DFT results

NiTe6O13 [R-3]
functional: r2SCAN+U
elastic modulus c11: 110 GPa
elastic modulus c12: 26.7 GPa
elastic modulus c13: 15.8 GPa
elastic modulus c33: 118 GPa
elastic modulus c44: 25.5 GPa
elastic modulus c14: 2.2 GPa

NiZr3O [Cmcm]
functional: r²SCAN
avg. Bader charge (Zr): 1.19 e
avg. Bader charge (Ni): -2.05 e
avg. Bader charge (O): -1.51 e

Ca3H5Cl [Cmcm]
functional: r²SCAN
mean Bader atomic volume of calcium: 13.3 Å3
mean Bader atomic volume of hydrogen: 10.9 Å3
mean Bader atomic volume of chlorine: 29.1 Å3

Ru5VSc4 [P4/mmm]
functional: r²SCAN
mean Bader atomic volume of scandium: 9.9 Å3
mean Bader atomic volume of vanadium: 9.9 Å3
mean Bader atomic volume of ruthenium: 21.4 Å3

NpLiRbCl5 [C2/c]
functional: HSE06
calculated smallest direct gap: 3.86 eV

Zr3MnNi8 [R3m]
functional: r²SCAN
DOS at the Fermi level: 0.59 per eV per atom

FeNiMg30O32 [P4/mmm]
functional: HSE06
calculated energy gap: 3.63 eV

BaNpO4(OH)·H2O [P-1]
functional: HSE06
calculated energy gap: 3.58 eV